Calculated properties

PBEsol on r²SCAN+rVV10 geometries predicts that a free-standing (010) film of 6 cation layers cut from polar orthorhombic (Pca21) Hf0.5Zr0.5O2 (polar axis c, Hf and Zr in alternate planes, with 1 NH3 taken up on each face per 27 Å² cell) (remark: not checked against measurements; sensitive to the arrangement of H) has an abs. face-to-face vacuum-level offset of 0.00 eV.
LDA on r²SCAN+rVV10 geometries gives a freestanding (110)-oriented tetragonal ZrO₂ (P42/nmc) thin film with a thickness of 6 cation layers (indexed in a 3.6 × 3.6 × 5.2 Å basis, double-sided replacement of oxygen with NH, 1 per side per 26 Å² cell) (remark: not checked against measurements; it may have no barrier to the lower form; sensitive to the arrangement of H; only metastable) an abs. face-to-face vacuum-level offset of 0.01 eV.
r²SCAN on r²SCAN+rVV10 geometries predicts that a free-standing (-111) slab of monoclinic (P21/c) HfO₂ with 5 cation layers (44 Å² surface cell, 1 HF added to each of the top and bottom faces) (remark: not checked against measurements; sensitive to the arrangement of H) has an abs. face-to-face vacuum-level offset of 0.73 eV.